According to GGA-PBEsol, Ag_Al in fluorite-type Al2Au (1/32 substitution) (remark: doubtful) has a ΔE_sub of 0.96 eV.

According to r2SCAN+SOC, V_C^{0} in CuSc4C2Sb in P-6m2 (32-site supercell) has a density of states N(E) averaged over approximately EF ± 0.4 eV of 0.573 states/eV per atom.

At the GGA-PBEsol level, the (101) surface of Hf3Si2 in P4/mbm (thickness t = 9.6 Å) shows a work function φ of 3.76 eV.

At the PET-OMat-S (machine-learned potential) level, V_Sr^{0} in SnSr2O4 in Pbam (vs. pure elements, 28 atoms/cell) shows a ΔEf of 8.00 eV.

According to r²SCAN, Ag substituting for Zn (site 2 of 5) in Ca2NiZn7 in C222 (1 in 21) (remark: doubtful) has a density of states N(E) averaged over approximately EF ± 0.4 eV of 0.441 states/eV per atom.

At the r²SCAN level, the (11-20) surface of Cu2Ag2Co3 in R3m (thickness t = 3.9 Å) shows a surface energy γ of 1.56 J/m².

According to GGA-PBEsol, the (11-20) surface of CuAgCo2 in R3m (thickness t = 6.5 Å) has a work function φ of 4.42 eV.

According to r²SCAN, the (11-20) surface of ordered Sr0.5Ca0.5AuSn in P-3m1 (thickness t = 9.6 Å) has a calculated electronic band gap of 0.00 eV.